DFT results

gas-phase dissociative ionization e⁻ + YMeCl2 → YMeCl⁺ + Cl + 2 e⁻ by r2SCAN-D4//ωB97X-D3(BJ) (remark: not checked against measurements) → thermochemical threshold energy at 0 K 11.43 eV
electron-impact fragmentation of GeFCl2 gas into the cation GeCl2⁺ and the atomic anion F⁻ by r2SCAN-D4//ωB97X-D3(BJ) (remark: not checked against measurements) → thermochemical threshold energy at 0 K 10.05 eV
gas-phase electron-impact dissociative ionization Ta(O)H2 + e⁻ → O⁺ + TaH2 + 2e⁻ by CCSD(T)//ωB97X-D3(BJ) (remark: not checked against measurements; a large triples correction; a ground state's spin is unsure) → thermochemical threshold energy at 0 K 22.11 eV
gas-phase ion-pair formation e⁻ + Ta(tBu)Cl4 → Ta(tBu)Cl3⁺ (rearranged) + Cl⁻ + e⁻ by r2SCAN-D4//ωB97X-D3(BJ) (remark: not checked against measurements) → thermochemical threshold energy at 0 K 6.56 eV
the gas-phase dissociative ionization e⁻ + Al(NCO)2 → Al(NCO) + NCO⁺ + 2 e⁻ by ωB97M-V//ωB97X-D3(BJ) (remark: not checked against measurements) → thermochemical threshold energy at 0 K 14.69 eV
the gas-phase dissociative ionization e⁻ + NHtBu → tBu + NH⁺ + 2 e⁻, parent molecule: tert-butylaminyl radical by PBE0-D3(BJ)//ωB97X-D3(BJ) (remark: not checked against measurements; a ground state's spin is unsure) → thermochemical threshold energy at 0 K 16.90 eV
the gas-phase dissociative electron attachment e⁻ + MoH2Cl2 → MoHCl2 + H⁻ by r2SCAN-D4//ωB97X-D3(BJ) (remark: not checked against measurements) → thermochemical threshold energy at 0 K 1.89 eV
the gas-phase dissociative ionization e⁻ + ZnH(NHtBu) → ZnH⁺ + NHtBu + 2 e⁻ by PBE0-D3(BJ)//ωB97X-D3(BJ) (remark: not checked against measurements) → thermochemical threshold energy at 0 K 11.13 eV
electron-impact fragmentation of COF2 gas into the cation FCO⁺ and the atomic anion F⁻ by CCSD(T)//ωB97X-D3(BJ) (remark: not checked against measurements) → thermochemical threshold energy at 0 K 11.15 eV
gas-phase dissociative electron attachment e⁻ + GaMeI2 → GaMeI⁻ + I by B2GP-PLYP-D3(BJ)//ωB97X-D3(BJ) (remark: not checked against measurements) → thermochemical threshold energy at 0 K 1.09 eV
gas-phase dissociative ionization e⁻ + Ni(EtCp)H → NiH⁺ + EtCp + 2 e⁻ by ωB97M-V//ωB97X-D3(BJ) (remark: not checked against measurements) → thermochemical threshold energy at 0 K 11.25 eV
the gas-phase ion-pair formation e⁻ + Co(CO)2(NO)(CNMe) → Co(CO)(NO)(CNMe)⁻ + CO⁺ + e⁻, CNMe: methyl isocyanide by ωB97M-V//ωB97X-D3(BJ) (remark: not checked against measurements; the double hybrid and the other functionals disagree; spin-contaminated) → thermochemical threshold energy at 0 K 14.39 eV
gas-phase dissociative ionization e⁻ + TiCl3(SMe) → TiCl3⁺ + SMe + 2 e⁻ by B2GP-PLYP-D3(BJ)//ωB97X-D3(BJ) (remark: not checked against measurements) → thermochemical threshold energy at 0 K 11.70 eV
the gas-phase dissociative electron attachment e⁻ + SiCl3(OtBu) → SiCl3 + OtBu⁻ by PBE0-D3(BJ)//ωB97X-D3(BJ) (remark: not checked against measurements) → thermochemical threshold energy at 0 K 3.15 eV
gas-phase electron-impact dissociative ionization BH2(NH3) + e⁻ → H⁺ + BH(NH3) + 2e⁻ by B2GP-PLYP-D3(BJ)//ωB97X-D3(BJ) (remark: not checked against measurements; a ground state's spin is unsure) → thermochemical threshold energy at 0 K 17.76 eV
gas-phase dissociative ionization e⁻ + ZrF4(NCMe) → ZrF4 + MeCN⁺ + 2 e⁻, NCMe: acetonitrile by r2SCAN-D4//ωB97X-D3(BJ) (remark: not checked against measurements) → thermochemical threshold energy at 0 K 12.43 eV
gas-phase dissociative electron attachment e⁻ + ZrCl3(OEt) → ZrCl3 + OEt⁻ by PBE0-D3(BJ)//ωB97X-D3(BJ) (remark: not checked against measurements) → thermochemical threshold energy at 0 K 3.37 eV
dissociative electron capture by gaseous GeH3(NiPr2) to form the GeH3⁻ anion and neutral NiPr2 by B2GP-PLYP-D3(BJ)//ωB97X-D3(BJ) (remark: not checked against measurements) → thermochemical threshold energy at 0 K 1.48 eV
the gas-phase ion-pair formation e⁻ + AlMe(OtBu) → Al(OtBu)⁺ + CH3⁻ + e⁻ by CCSD(T)//ωB97X-D3(BJ) (remark: not checked against measurements) → thermochemical threshold energy at 0 K 9.80 eV
gas-phase dissociative electron attachment e⁻ + Cu(OEt) → Cu⁻ + OEt by PBE0-D3(BJ)//ωB97X-D3(BJ) (remark: not checked against measurements; a structure keeps a stray imaginary mode) → thermochemical threshold energy at 0 K 1.17 eV
gas-phase dissociative ionization e⁻ + Hf(OMe)4(OH2) → Hf(OMe)4 + H2O⁺ + 2 e⁻ by PBE0-D3(BJ)//ωB97X-D3(BJ) (remark: not checked against measurements) → thermochemical threshold energy at 0 K 12.78 eV
Ba⁺ + Br + 2e⁻ channel of gas-phase BaBr electron ionization by CCSD(T)//ωB97X-D3(BJ) (remark: not checked against measurements) → thermochemical threshold energy at 0 K 9.11 eV
gas-phase dissociative ionization e⁻ + GeMe2(OH)2 → GeMe(OH)2 + CH3⁺ + 2 e⁻ by PBE0-D3(BJ)//ωB97X-D3(BJ) (remark: not checked against measurements) → thermochemical threshold energy at 0 K 13.31 eV
gas-phase ion-pair formation e⁻ + SnMe3(SiCl3) → SnMe2(SiCl3)⁺ + CH3⁻ + e⁻ by r2SCAN-D4//ωB97X-D3(BJ) (remark: not checked against measurements) → thermochemical threshold energy at 0 K 9.61 eV